First-principles data

| crystal | case | functional | remark | result |
|---|---|---|---|---|
| underdense amorphous InGaZnO4 of density 5.24 g/cm³ | O atom (neighbours In at 2.07 Å (which has 4 O), Ga at 2.07 Å (5 O), Zn at 2.09 Å (4 O), Zn at 2.13 Å (3 O); 2.93 Å from the defect) at an O vacancy (charge +1; the missing O was bonded to 1 In and 2 Zn; nearest metals Zn at 1.7 Å, In at 2.2 Å, Zn at 2.3 Å, Zn at 3.7 Å and In at 4.0 Å) | r2SCAN | a learned potential made the glass; this form is never the stable one in HSE06 | site-projected s spin magnetisation (PAW sphere) 0.003 electrons; l = 1 projected spin population in the atom's PAW augmentation sphere 0.042 electrons |
| amorphous 5:1:3 indium-gallium-zinc oxide | In atom (neighbours O at 2.07, 2.07, 2.09 and 2.17 Å; nearest metal Zn at 3.00 Å; 1.93 Å from the defect) at an O vacancy (charge +1; the missing O was bonded to 4 In; nearest metals In at 1.9 Å, In at 2.1 Å, In at 2.1 Å, In at 2.5 Å and Zn at 3.2 Å) | LAK on r2SCAN geometries | a learned potential made the glass; the structure isn't a minimum in HSE06; it may ionize in a larger cell; this form is never the stable one in HSE06 | site-projected s spin magnetisation (PAW sphere) 0.026 electrons; l = 1 projected spin population in the atom's PAW augmentation sphere 0.027 electrons; d-orbital spin population in the atom's PAW sphere 0.008 electrons |
| amorphous ternary oxide containing gallium and zinc in a mole ratio of 5 to 1 | Ga atom (neighbours O at 1.83, 1.85 and 1.95 Å; nearest metal Ga at 3.02 Å; 1.55 Å from the defect) with the most spin in its sphere at an O vacancy (charge +1; the missing O was bonded to 3 Ga and 1 Zn; nearest metals Ga at 1.6 Å, Zn at 2.2 Å, Ga at 2.5 Å, Ga at 2.5 Å and Ga at 3.2 Å) | r2SCAN | a learned potential made the glass; this form is never the stable one in HSE06 | site-projected s spin magnetisation (PAW sphere) 0.171 electrons; l = 1 projected spin population in the atom's PAW augmentation sphere 0.126 electrons; d-orbital spin population in the atom's PAW sphere 0.001 electrons |
| amorphous Ga-Zn oxide (Ga:Zn = 1:5) | Ga atom (neighbours O at 1.84, 1.85 and 1.85 Å; nearest metal Zn at 3.13 Å; 1.65 Å from the defect) with the most spin in its sphere at an O vacancy (charge +1; the missing O was bonded to 2 Ga and 1 Zn; nearest metals Ga at 1.6 Å, Ga at 1.9 Å, Zn at 2.2 Å, Zn at 3.0 Å and Zn at 3.4 Å) | HSE06 on r2SCAN geometries | a learned potential made the glass; the structure isn't a minimum in HSE06; this form is never the stable one in HSE06 | site-projected s spin magnetisation (PAW sphere) 0.059 electrons; l = 1 projected spin population in the atom's PAW augmentation sphere 0.091 electrons; d-orbital spin population in the atom's PAW sphere 0.013 electrons |
| amorphous 3:1:1 indium-gallium-zinc oxide | In atom (neighbours O at 2.20, 2.22, 2.26, 2.28, 2.29, 2.30 and 2.50 Å; nearest metal In at 3.10 Å; 4.39 Å from the defect) at an O vacancy (charge +1; the missing O was bonded to 3 In; nearest metals In at 2.0 Å, In at 2.1 Å, In at 2.3 Å, In at 3.3 Å and Ga at 3.6 Å) | HSE06 on r2SCAN geometries | a learned potential made the glass; it may ionize in a larger cell; this form is never the stable one in HSE06 | site-projected s spin magnetisation (PAW sphere) 0.006 electrons; l = 1 projected spin population in the atom's PAW augmentation sphere 0.001 electrons; d-orbital spin population in the atom's PAW sphere 0.000 electrons |
| amorphous In-Ga-Zn oxide (In:Ga:Zn = 4:2:3) | In atom (neighbours O at 2.02, 2.06, 2.14, 2.15 and 2.25 Å; nearest metal In at 3.26 Å; 4.81 Å from the defect) at an O vacancy holding one H (charge 0; as H on metal; the missing O was bonded to 1 In, 1 Ga and 2 Zn; nearest metals In at 1.7 Å, In at 2.2 Å, In at 2.3 Å, Zn at 2.9 Å and Ga at 3.4 Å) | r2SCAN | a learned potential made the glass; this form is never the stable one in HSE06 | site-projected s spin magnetisation (PAW sphere) 0.003 electrons; l = 1 projected spin population in the atom's PAW augmentation sphere 0.002 electrons; d-orbital spin population in the atom's PAW sphere 0.001 electrons |
| amorphous 1:1:4 indium-gallium-zinc oxide | O atom (neighbours Zn at 1.84 Å (which has 3 O), Zn at 1.94 Å (4 O), Zn at 1.95 Å (4 O); 2.95 Å from the defect) at an O vacancy (charge +1; the missing O was bonded to 1 Ga and 3 Zn; nearest metals Ga at 1.7 Å, Zn at 1.7 Å, Zn at 2.2 Å, Zn at 2.6 Å and Zn at 2.9 Å) | LAK on r2SCAN geometries | a learned potential made the glass; this form is never the stable one in HSE06 | site-projected s spin magnetisation (PAW sphere) 0.003 electrons; l = 1 projected spin population in the atom's PAW augmentation sphere 0.074 electrons |
| amorphous In-Ga oxide (In:Ga = 1:1) | O atom (neighbours Ga at 1.92 Å (which has 4 O), Ga at 1.97 Å (4 O), In at 2.26 Å (4 O); 2.54 Å from the defect) at an O vacancy (charge +1; the missing O was bonded to 3 In and 1 Ga; nearest metals In at 1.9 Å, In at 2.1 Å, Ga at 2.4 Å, In at 2.6 Å and In at 3.8 Å) | r2SCAN | a learned potential made the glass; this form is never the stable one in HSE06 | site-projected s spin magnetisation (PAW sphere) 0.006 electrons; l = 1 projected spin population in the atom's PAW augmentation sphere 0.053 electrons |